Relaxed structures from a DFT study of Os on Ru's site at the basal ⟨a⟩ edge dislocation in Ru (P63/mmc)

They can include metastable forms and reference structures, such as a clean host or a free molecule. Learned potentials proposed many of the starting structures, and made any amorphous part.

The defect in the dipole's cell (OsRu743), relaxed in PBEsol with the first 500 atoms held:
744
Lattice="41.8698 0 0 0.0729 25.5336 2.3305 0 0 9.3219" pbc="T T T"
Ru 9.901 5.577 0.554
Ru 4.471 1.298 0.74
Ru 15.733 1.311 0.733
Ru 7.262 1.406 0.698
Ru 10.095 1.443 0.69
Ru 12.938 1.419 0.696
Ru 4.173 5.471 0.749
Ru 16.022 5.474 0.738
Ru 7.103 5.578 0.681
Ru 13.245 5.621 0.669
Ru 26.88 0.746 0.822
Ru 29.653 0.678 0.839
Ru 32.44 0.684 0.839
Ru 35.215 0.752 0.82
Ru 24.102 0.865 0.804
Ru 37.989 0.869 0.803
Ru 21.319 1.009 0.784
Ru 40.768 1.008 0.784
Ru 1.676 1.15 0.764
Ru 18.534 1.159 0.763
Ru 29.698 4.915 0.788
Ru 32.416 4.92 0.789
Ru 26.981 4.971 0.786
Ru 35.134 4.976 0.785
Ru 24.264 5.072 0.781
Ru 37.849 5.077 0.781
Ru 21.541 5.201 0.775
Ru 40.57 5.202 0.775
Ru 1.43 5.335 0.768
Ru 18.815 5.339 0.767
Ru 8.628 3.496 1.405
Ru 11.547 3.532 1.365
Ru 0.19 3.17 1.537
Ru 20.036 3.173 1.536
Ru 2.963 3.311 1.514
Ru 17.249 3.324 1.504
Ru 5.788 3.47 1.456
Ru 14.428 3.473 1.461
Ru 36.436 7.144 1.549
Ru 38.963 11.541 1.546
Ru 28.304 2.821 1.577
Ru 31.051 2.791 1.58
Ru 33.801 2.825 1.576
Ru 25.554 2.906 1.566
Ru 36.548 2.911 1.566
Ru 22.799 3.031 1.552
Ru 39.3 3.033 1.553
Ru 39.115 7.257 1.551
Ru 20.35 7.39 1.56
Ru 41.782 7.389 1.557
Ru 2.553 7.53 1.575
Ru 17.712 7.539 1.58
Ru 5.15 7.698 1.622
Ru 15.136 7.723 1.636
Ru 41.578 11.687 1.561
Ru 2.316 11.837 1.58
Ru 17.971 11.848 1.583
Ru 4.92 11.984 1.602
Ru 15.368 11.998 1.605
Ru 7.533 12.089 1.621
Ru 10.146 12.115 1.636
Ru 12.755 12.094 1.623
Ru 41.43 16 1.55
Ru 2.19 16.139 1.56
Ru 4.835 16.262 1.568
Ru 7.493 16.35 1.574
Ru 15.468 16.273 1.569
Ru 10.153 16.38 1.577
Ru 12.812 16.356 1.575
Ru 7.663 7.888 1.708
Ru 12.62 7.874 1.74
Ru 10.159 7.818 1.769
Ru 11.422 5.6 2.842
Ru 8.68 5.588 2.918
Ru 8.665 1.425 3.028
Ru 11.523 1.447 3.008
Ru 14.332 1.374 3.049
Ru 5.598 5.536 3.048
Ru 25.491 0.802 3.143
Ru 36.601 0.806 3.144
Ru 22.711 0.936 3.125
Ru 39.378 0.937 3.123
Ru 0.287 1.079 3.105
Ru 19.927 1.083 3.104
Ru 3.072 1.224 3.084
Ru 17.135 1.235 3.081
Ru 5.876 1.366 3.051
Ru 31.057 4.91 3.119
Ru 33.775 4.941 3.117
Ru 25.622 5.018 3.114
Ru 36.492 5.023 3.114
Ru 22.904 5.135 3.109
Ru 39.209 5.138 3.109
Ru 0.062 5.268 3.103
Ru 20.179 5.269 3.102
Ru 2.804 5.402 3.094
Ru 17.424 5.408 3.087
Ru 14.637 5.551 3.055
Ru 39.031 9.393 3.096
Ru 41.662 9.532 3.106
Ru 2.405 9.682 3.123
Ru 17.877 9.694 3.126
Ru 41.514 13.845 3.095
Ru 2.259 13.991 3.11
Ru 4.883 14.128 3.126
Ru 15.413 14.139 3.127
Ru 7.516 14.218 3.138
Ru 12.781 14.225 3.141
Ru 10.149 14.255 3.145
Ru 41.309 18.143 3.099
Ru 2.106 18.274 3.105
Ru 18.208 18.285 3.106
Ru 4.784 18.389 3.108
Ru 15.529 18.399 3.109
Ru 7.47 18.469 3.11
Ru 10.157 18.503 3.111
Ru 12.845 18.476 3.11
Ru 38.25 22.219 3.148
Ru 41.029 22.362 3.119
Ru 1.918 22.499 3.104
Ru 18.419 22.509 3.104
Ru 4.67 22.621 3.091
Ru 15.664 22.633 3.09
Ru 7.418 22.709 3.08
Ru 10.166 22.745 3.076
Ru 12.916 22.717 3.08
Ru 28.269 0.706 3.165
Ru 31.045 0.668 3.172
Ru 33.83 0.711 3.159
Ru 4.992 9.849 3.151
Ru 15.295 9.866 3.158
Ru 7.577 9.971 3.202
Ru 10.145 9.992 3.228
Ru 12.716 9.982 3.209
Ru 10.095 3.496 3.707
Ru 12.965 3.523 3.729
Ru 4.374 3.387 3.818
Ru 15.847 3.402 3.819
Ru 7.219 3.535 3.766
Ru 6.004 24.78 3.836
Ru 14.339 24.794 3.835
Ru 8.776 24.852 3.818
Ru 11.563 24.857 3.816
Ru 29.679 2.797 3.911
Ru 32.426 2.8 3.909
Ru 26.929 2.857 3.902
Ru 35.174 2.863 3.902
Ru 24.178 2.965 3.89
Ru 37.924 2.969 3.89
Ru 21.42 3.101 3.875
Ru 40.679 3.101 3.876
Ru 1.574 3.241 3.858
Ru 18.645 3.248 3.851
Ru 35.094 7.098 3.878
Ru 37.776 7.198 3.88
Ru 21.679 7.32 3.885
Ru 40.451 7.322 3.884
Ru 1.236 7.458 3.894
Ru 19.028 7.463 3.896
Ru 3.858 7.61 3.922
Ru 16.419 7.627 3.931
Ru 40.271 11.614 3.884
Ru 1.012 11.762 3.901
Ru 3.618 11.914 3.922
Ru 16.671 11.926 3.925
Ru 6.225 12.043 3.942
Ru 14.065 12.057 3.946
Ru 40.121 15.926 3.873
Ru 0.873 16.07 3.886
Ru 3.511 16.205 3.895
Ru 16.792 16.215 3.895
Ru 6.163 16.311 3.901
Ru 14.141 16.321 3.902
Ru 8.823 16.374 3.906
Ru 11.482 16.376 3.906
Ru 39.795 20.197 3.889
Ru 0.649 20.329 3.881
Ru 3.369 20.455 3.876
Ru 16.955 20.466 3.876
Ru 6.086 20.557 3.871
Ru 8.803 20.618 3.868
Ru 11.521 20.618 3.868
Ru 14.239 20.567 3.871
Ru 36.747 24.236 3.919
Ru 39.541 24.381 3.892
Ru 0.451 24.524 3.873
Ru 19.899 24.53 3.872
Ru 3.228 24.663 3.855
Ru 17.116 24.674 3.852
Ru 6.408 7.809 3.983
Ru 13.884 7.835 4.021
Ru 8.841 12.116 3.961
Ru 11.449 12.112 3.962
Ru 8.9 7.882 4.086
Ru 11.399 7.853 4.086
Ru 10.269 5.571 5.209
Ru 13.051 5.58 5.301
Ru 21.319 1.009 5.445
Ru 40.768 1.008 5.445
Ru 1.677 1.151 5.426
Ru 18.533 1.158 5.423
Ru 4.471 1.296 5.399
Ru 15.732 1.314 5.398
Ru 7.263 1.408 5.362
Ru 10.099 1.441 5.35
Ru 12.938 1.415 5.354
Ru 29.699 4.918 5.45
Ru 32.417 4.917 5.449
Ru 26.981 4.971 5.446
Ru 35.133 4.976 5.447
Ru 24.264 5.072 5.442
Ru 37.85 5.078 5.442
Ru 21.542 5.2 5.436
Ru 40.57 5.203 5.437
Ru 1.424 5.335 5.429
Ru 18.805 5.34 5.428
Ru 4.2 5.466 5.408
Ru 16.055 5.485 5.403
Ru 6.974 5.611 5.356
Ru 37.711 9.328 5.423
Ru 40.349 9.462 5.431
Ru 1.101 9.605 5.444
Ru 19.177 9.613 5.447
Ru 40.21 13.77 5.416
Ru 0.951 13.918 5.433
Ru 3.57 14.062 5.449
Ru 39.986 18.074 5.423
Ru 0.77 18.21 5.434
Ru 3.444 18.335 5.437
Ru 16.87 18.346 5.438
Ru 6.126 18.435 5.439
Ru 14.188 18.442 5.44
Ru 8.813 18.493 5.441
Ru 11.502 18.498 5.441
Ru 0.54 22.431 5.442
Ru 19.799 22.439 5.442
Ru 3.295 22.563 5.428
Ru 17.041 22.574 5.428
Ru 6.044 22.671 5.416
Ru 8.793 22.734 5.408
Ru 11.54 22.739 5.406
Ru 14.29 22.681 5.415
Ru 26.879 0.745 5.482
Ru 29.655 0.68 5.501
Ru 32.442 0.682 5.499
Ru 35.215 0.753 5.481
Ru 24.102 0.865 5.465
Ru 37.99 0.869 5.463
Ru 3.703 9.761 5.466
Ru 16.585 9.782 5.469
Ru 6.28 9.925 5.505
Ru 14.003 9.938 5.516
Ru 16.725 14.076 5.45
Ru 6.198 14.183 5.463
Ru 8.833 14.246 5.474
Ru 14.098 14.19 5.466
Ru 11.465 14.251 5.474
Ru 39.644 22.291 5.46
Ru 8.864 9.995 5.552
Ru 11.425 9.997 5.553
Ru 8.654 3.524 6.037
Ru 5.778 3.46 6.131
Ru 11.563 3.492 6.06
Ru 14.411 3.491 6.104
Ru 10.173 24.868 6.145
Ru 28.303 2.821 6.237
Ru 31.052 2.791 6.241
Ru 33.8 2.825 6.238
Ru 25.555 2.905 6.227
Ru 36.549 2.911 6.227
Ru 22.8 3.03 6.213
Ru 39.301 3.033 6.214
Ru 0.189 3.17 6.199
Ru 20.034 3.174 6.195
Ru 2.968 3.313 6.171
Ru 17.253 3.323 6.17
Ru 36.436 7.144 6.209
Ru 39.115 7.258 6.212
Ru 20.35 7.39 6.219
Ru 41.782 7.389 6.219
Ru 2.556 7.528 6.234
Ru 17.717 7.541 6.242
Ru 38.963 11.541 6.207
Ru 41.578 11.687 6.222
Ru 2.316 11.837 6.241
Ru 17.971 11.849 6.244
Ru 41.43 15.999 6.211
Ru 2.19 16.139 6.221
Ru 4.835 16.262 6.229
Ru 7.493 16.349 6.235
Ru 15.468 16.273 6.23
Ru 10.152 16.38 6.238
Ru 12.812 16.356 6.235
Ru 38.414 20.13 6.224
Ru 41.158 20.264 6.215
Ru 2.01 20.394 6.209
Ru 18.316 20.404 6.209
Ru 4.727 20.509 6.204
Ru 15.597 20.52 6.204
Ru 7.445 20.594 6.2
Ru 10.162 20.626 6.198
Ru 12.879 20.6 6.2
Ru 38.146 24.308 6.234
Ru 21.291 24.456 6.213
Ru 40.931 24.453 6.213
Ru 1.84 24.595 6.194
Ru 18.507 24.604 6.193
Ru 4.617 24.726 6.174
Ru 15.727 24.736 6.174
Ru 7.388 24.823 6.159
Ru 12.949 24.831 6.153
Ru 5.148 7.696 6.282
Ru 15.139 7.734 6.302
Ru 4.92 11.984 6.263
Ru 15.369 11.998 6.266
Ru 7.533 12.088 6.28
Ru 10.145 12.115 6.297
Ru 12.755 12.094 6.286
Ru 35.341 24.166 6.268
Ru 10.139 7.82 6.431
Ru 7.669 7.877 6.381
Ru 12.633 7.89 6.387
Ru 8.727 5.606 7.514
Ru 11.46 5.591 7.553
Ru 3.073 1.223 7.745
Ru 17.135 1.237 7.741
Ru 5.872 1.363 7.715
Ru 8.673 1.441 7.674
Ru 11.529 1.432 7.689
Ru 14.325 1.382 7.705
Ru 5.578 5.539 7.727
Ru 14.614 5.551 7.693
Ru 7.418 22.709 7.742
Ru 10.167 22.744 7.737
Ru 12.915 22.716 7.74
Ru 28.265 0.705 7.822
Ru 31.051 0.667 7.833
Ru 33.826 0.711 7.824
Ru 25.493 0.8 7.807
Ru 36.601 0.808 7.803
Ru 22.712 0.935 7.785
Ru 39.378 0.937 7.785
Ru 0.286 1.079 7.766
Ru 19.926 1.083 7.765
Ru 31.057 4.91 7.78
Ru 33.775 4.941 7.779
Ru 25.622 5.018 7.775
Ru 36.492 5.023 7.775
Ru 22.904 5.135 7.77
Ru 39.209 5.138 7.77
Ru 0.06 5.268 7.764
Ru 20.178 5.269 7.763
Ru 2.807 5.401 7.752
Ru 17.427 5.41 7.752
Ru 39.031 9.393 7.757
Ru 41.662 9.532 7.768
Ru 2.405 9.682 7.783
Ru 17.878 9.694 7.788
Ru 4.992 9.846 7.812
Ru 15.296 9.871 7.82
Ru 41.515 13.844 7.756
Ru 2.259 13.991 7.771
Ru 4.883 14.127 7.786
Ru 15.413 14.14 7.789
Ru 7.516 14.219 7.8
Ru 12.781 14.225 7.801
Ru 10.149 14.255 7.806
Ru 41.309 18.143 7.761
Ru 2.105 18.275 7.767
Ru 18.207 18.285 7.767
Ru 4.785 18.389 7.769
Ru 15.53 18.399 7.77
Ru 7.469 18.47 7.771
Ru 10.158 18.503 7.772
Ru 12.845 18.476 7.771
Ru 38.255 22.221 7.804
Ru 41.028 22.362 7.781
Ru 1.919 22.499 7.765
Ru 18.419 22.508 7.765
Ru 4.671 22.622 7.751
Ru 15.664 22.633 7.752
Ru 7.572 9.978 7.861
Ru 10.147 9.992 7.889
Ru 12.711 9.979 7.872
Ru 7.233 3.523 8.403
Ru 10.09 3.501 8.373
Ru 12.978 3.547 8.415
Ru 21.419 3.101 8.536
Ru 40.678 3.101 8.538
Ru 1.576 3.241 8.517
Ru 18.647 3.249 8.515
Ru 4.365 3.387 8.488
Ru 15.836 3.402 8.469
Ru 35.094 7.1 8.539
Ru 37.776 7.197 8.541
Ru 21.679 7.32 8.545
Ru 40.451 7.322 8.545
Ru 40.271 11.614 8.545
Ru 40.12 15.926 8.534
Ru 0.873 16.071 8.547
Ru 39.789 20.197 8.549
Ru 0.649 20.33 8.542
Ru 3.37 20.455 8.537
Ru 16.956 20.466 8.537
Ru 6.086 20.557 8.532
Ru 8.803 20.615 8.529
Ru 11.521 20.622 8.529
Ru 14.238 20.566 8.532
Ru 0.45 24.524 8.534
Ru 19.899 24.531 8.533
Ru 3.229 24.663 8.515
Ru 17.116 24.675 8.513
Ru 6.003 24.781 8.498
Ru 8.778 24.85 8.479
Ru 14.338 24.793 8.495
Ru 11.565 24.858 8.479
Ru 29.678 2.797 8.571
Ru 32.425 2.8 8.572
Ru 26.929 2.857 8.563
Ru 35.175 2.863 8.563
Ru 24.178 2.964 8.551
Ru 37.923 2.969 8.551
Ru 1.237 7.458 8.554
Ru 19.03 7.463 8.559
Ru 3.858 7.607 8.583
Ru 16.42 7.631 8.595
Ru 1.012 11.762 8.562
Ru 3.618 11.912 8.583
Ru 16.671 11.928 8.587
Ru 6.224 12.047 8.604
Ru 8.841 12.112 8.62
Ru 11.449 12.118 8.625
Ru 14.064 12.053 8.607
Ru 3.511 16.204 8.556
Ru 16.792 16.216 8.557
Ru 6.163 16.312 8.562
Ru 14.141 16.32 8.564
Ru 8.823 16.373 8.567
Ru 11.483 16.377 8.567
Ru 36.747 24.234 8.578
Ru 39.541 24.382 8.554
Ru 6.411 7.811 8.66
Ru 13.888 7.837 8.66
Ru 8.905 7.877 8.739
Ru 11.405 7.865 8.753
Ru 37.71 9.328 10.084
Ru 40.349 9.461 10.092
Ru 1.102 9.605 10.105
Ru 19.177 9.613 10.107
Ru 3.701 9.763 10.126
Ru 16.581 9.779 10.133
Ru 40.21 13.77 10.077
Ru 0.951 13.918 10.094
Ru 3.57 14.063 10.11
Ru 16.725 14.075 10.112
Ru 6.198 14.181 10.124
Ru 8.833 14.248 10.134
Ru 11.465 14.249 10.136
Ru 14.098 14.192 10.126
Ru 39.985 18.074 10.086
Ru 0.77 18.21 10.094
Ru 3.444 18.335 10.098
Ru 16.87 18.346 10.099
Ru 6.126 18.434 10.101
Ru 14.188 18.444 10.101
Ru 8.813 18.495 10.102
Ru 11.502 18.497 10.102
Ru 39.642 22.291 10.123
Ru 0.54 22.431 10.102
Ru 19.8 22.439 10.104
Ru 3.295 22.563 10.089
Ru 17.041 22.575 10.089
Ru 6.044 22.671 10.077
Ru 8.793 22.735 10.068
Ru 11.541 22.739 10.069
Ru 14.289 22.68 10.076
Ru 6.283 9.923 10.167
Ru 14.004 9.938 10.177
Ru 8.863 10.001 10.21
Ru 11.424 9.991 10.218
Ru 4.617 24.724 10.837
Ru 15.725 24.739 10.833
Ru 7.392 24.823 10.816
Ru 12.953 24.833 10.817
Ru 10.167 24.869 10.807
Ru 38.411 20.131 10.888
Ru 41.159 20.264 10.876
Ru 2.01 20.394 10.87
Ru 18.316 20.404 10.87
Ru 4.728 20.509 10.865
Ru 15.597 20.52 10.865
Ru 7.445 20.593 10.861
Ru 10.162 20.626 10.859
Ru 12.88 20.6 10.861
Ru 35.346 24.169 10.926
Ru 38.145 24.309 10.896
Ru 21.292 24.456 10.874
Ru 40.932 24.453 10.874
Ru 1.84 24.595 10.855
Ru 18.506 24.604 10.854
Ru 31.085 15.547 1.428
Os 28.514 15.561 1.445
Ru 31.063 7.033 1.546
Ru 25.691 7.14 1.548
Ru 28.376 7.061 1.546
Ru 33.751 7.065 1.546
Ru 28.441 11.314 1.514
Ru 31.074 11.28 1.511
Ru 33.707 11.316 1.516
Ru 25.809 11.398 1.528
Ru 36.339 11.405 1.53
Ru 23.187 11.538 1.544
Ru 33.657 15.556 1.453
Ru 25.923 15.671 1.498
Ru 36.233 15.684 1.503
Ru 23.342 15.847 1.529
Ru 38.819 15.849 1.534
Ru 20.738 16.004 1.55
Ru 23.013 7.254 1.55
Ru 20.576 11.691 1.562
Ru 18.112 16.15 1.561
Ru 28.597 17.652 2.934
Ru 31.094 17.727 2.882
Ru 33.559 17.658 2.929
Ru 28.469 13.446 3.032
Ru 31.082 13.42 3.019
Ru 33.691 13.446 3.035
Ru 26.088 17.815 3.015
Ru 36.078 17.835 3.033
Ru 28.34 4.938 3.118
Ru 28.41 9.182 3.08
Ru 31.069 9.156 3.078
Ru 33.729 9.185 3.082
Ru 25.753 9.265 3.087
Ru 36.386 9.271 3.088
Ru 23.11 9.39 3.095
Ru 20.483 9.535 3.107
Ru 25.853 13.54 3.051
Ru 36.304 13.548 3.053
Ru 23.251 13.692 3.073
Ru 38.907 13.694 3.076
Ru 20.646 13.848 3.094
Ru 18.035 14.001 3.112
Ru 23.506 17.999 3.075
Ru 38.667 18.003 3.083
Ru 20.871 18.15 3.099
Ru 23.964 22.217 3.148
Ru 21.185 22.365 3.123
Ru 26.803 22.052 3.213
Ru 35.438 22.073 3.188
Ru 29.65 22.046 3.258
Ru 32.562 22.011 3.283
Ru 29.759 11.286 3.841
Ru 32.39 11.29 3.842
Ru 29.805 15.54 3.762
Ru 32.362 15.542 3.763
Ru 27.221 15.604 3.799
Ru 34.945 15.608 3.81
Ru 24.64 15.759 3.848
Ru 29.719 7.038 3.876
Ru 32.407 7.041 3.876
Ru 27.032 7.096 3.877
Ru 24.351 7.193 3.88
Ru 27.124 11.349 3.85
Ru 35.024 11.35 3.853
Ru 24.497 11.464 3.866
Ru 37.653 11.47 3.868
Ru 21.881 11.614 3.883
Ru 19.273 11.769 3.903
Ru 37.521 15.77 3.85
Ru 22.046 15.927 3.871
Ru 19.427 16.078 3.886
Ru 25.164 20.057 3.913
Ru 37.017 20.067 3.911
Ru 22.414 20.2 3.89
Ru 19.677 20.339 3.882
Ru 25.484 24.226 3.92
Ru 22.684 24.381 3.895
Ru 34.243 19.921 3.964
Ru 28.151 19.963 4.015
Ru 28.278 24.124 3.964
Ru 31.117 24.095 3.968
Ru 33.954 24.125 3.957
Ru 30.936 19.966 4.11
Ru 29.832 17.681 5.231
Ru 32.331 17.658 5.227
Ru 27.343 17.706 5.297
Ru 34.821 17.72 5.33
Ru 27.08 9.217 5.414
Ru 29.739 9.161 5.41
Ru 32.399 9.161 5.411
Ru 35.058 9.222 5.415
Ru 24.43 9.324 5.422
Ru 21.795 9.461 5.431
Ru 29.775 13.425 5.353
Ru 32.383 13.42 5.354
Ru 27.159 13.483 5.369
Ru 34.999 13.49 5.374
Ru 24.552 13.615 5.391
Ru 37.606 13.617 5.394
Ru 21.949 13.771 5.414
Ru 19.341 13.926 5.434
Ru 24.805 17.915 5.386
Ru 37.366 17.921 5.393
Ru 22.194 18.077 5.422
Ru 19.542 18.219 5.433
Ru 25.37 22.138 5.499
Ru 36.842 22.144 5.502
Ru 22.573 22.291 5.466
Ru 28.249 22.016 5.588
Ru 31.118 22.041 5.61
Ru 33.995 21.996 5.554
Ru 31.083 15.545 6.087
Ru 28.51 15.556 6.107
Ru 33.649 15.563 6.112
Ru 31.063 7.032 6.206
Ru 25.691 7.139 6.208
Ru 28.375 7.061 6.207
Ru 33.751 7.065 6.207
Ru 23.013 7.254 6.212
Ru 28.442 11.312 6.175
Ru 31.074 11.281 6.17
Ru 33.707 11.317 6.178
Ru 25.81 11.401 6.188
Ru 36.339 11.404 6.191
Ru 23.188 11.539 6.205
Ru 20.576 11.691 6.223
Ru 25.927 15.675 6.157
Ru 36.234 15.681 6.164
Ru 23.346 15.846 6.191
Ru 38.819 15.849 6.194
Ru 20.739 16.005 6.21
Ru 18.112 16.15 6.222
Ru 23.795 20.131 6.23
Ru 21.04 20.27 6.216
Ru 24.082 24.305 6.237
Ru 26.58 19.989 6.262
Ru 35.617 19.995 6.272
Ru 29.694 24.091 6.309
Ru 32.551 24.109 6.29
Ru 26.885 24.165 6.269
Ru 32.518 19.947 6.407
Ru 29.784 19.936 6.478
Ru 31.071 17.723 7.546
Ru 33.566 17.646 7.604
Ru 28.607 17.668 7.574
Ru 28.41 9.181 7.742
Ru 31.069 9.156 7.739
Ru 33.729 9.184 7.743
Ru 25.753 9.266 7.747
Ru 36.386 9.271 7.749
Ru 28.468 13.443 7.69
Ru 31.078 13.421 7.68
Ru 33.69 13.445 7.695
Ru 25.854 13.542 7.71
Ru 36.303 13.548 7.714
Ru 23.252 13.692 7.734
Ru 38.907 13.694 7.737
Ru 26.088 17.818 7.682
Ru 36.078 17.83 7.691
Ru 23.51 18.002 7.738
Ru 38.67 18.001 7.742
Ru 28.34 4.937 7.778
Ru 23.11 9.39 7.756
Ru 20.484 9.535 7.768
Ru 20.646 13.849 7.755
Ru 18.035 14.002 7.773
Ru 20.871 18.149 7.758
Ru 23.969 22.215 7.814
Ru 21.182 22.366 7.782
Ru 32.585 22.041 7.915
Ru 26.788 22.066 7.856
Ru 35.427 22.06 7.864
Ru 29.669 22.009 7.951
Ru 29.801 15.547 8.417
Ru 32.363 15.535 8.427
Ru 29.719 7.04 8.537
Ru 32.407 7.04 8.537
Ru 27.032 7.094 8.538
Ru 24.351 7.193 8.54
Ru 27.125 11.345 8.51
Ru 29.758 11.288 8.5
Ru 32.389 11.287 8.503
Ru 35.024 11.352 8.514
Ru 24.497 11.465 8.527
Ru 37.652 11.469 8.529
Ru 21.881 11.614 8.544
Ru 27.22 15.602 8.458
Ru 34.943 15.609 8.469
Ru 24.642 15.762 8.505
Ru 37.524 15.767 8.513
Ru 22.045 15.927 8.532
Ru 19.428 16.078 8.547
Ru 19.678 20.338 8.543
Ru 19.273 11.769 8.564
Ru 27.979 19.921 8.647
Ru 34.1 19.957 8.644
Ru 25.196 20.065 8.579
Ru 37.046 20.061 8.569
Ru 22.405 20.2 8.551
Ru 28.279 24.121 8.621
Ru 31.121 24.093 8.629
Ru 33.955 24.128 8.621
Ru 25.484 24.229 8.584
Ru 22.684 24.38 8.555
Ru 31.304 19.963 8.765
Ru 29.827 17.671 9.884
Ru 32.327 17.665 9.895
Ru 29.778 13.42 10.011
Ru 32.384 13.424 10.017
Ru 27.155 13.487 10.029
Ru 35.001 13.485 10.034
Ru 27.333 17.706 9.976
Ru 34.818 17.72 9.974
Ru 24.801 17.91 10.044
Ru 27.081 9.219 10.075
Ru 29.739 9.16 10.071
Ru 32.399 9.162 10.071
Ru 35.058 9.221 10.077
Ru 24.429 9.323 10.082
Ru 21.794 9.461 10.092
Ru 24.551 13.611 10.051
Ru 37.606 13.619 10.056
Ru 21.948 13.77 10.075
Ru 19.341 13.926 10.095
Ru 37.366 17.924 10.055
Ru 22.191 18.077 10.081
Ru 19.542 18.218 10.095
Ru 22.571 22.291 10.124
Ru 28.238 21.995 10.223
Ru 33.981 22.012 10.239
Ru 25.381 22.138 10.17
Ru 36.851 22.144 10.154
Ru 31.121 22.037 10.269
Ru 26.608 19.993 10.946
Ru 35.637 19.993 10.914
Ru 23.791 20.13 10.887
Ru 21.041 20.27 10.877
Ru 26.892 24.158 10.934
Ru 24.082 24.303 10.898
Ru 29.687 24.107 10.951
Ru 32.543 24.093 10.967
Ru 29.738 19.947 11.085
Ru 32.472 19.93 11.131
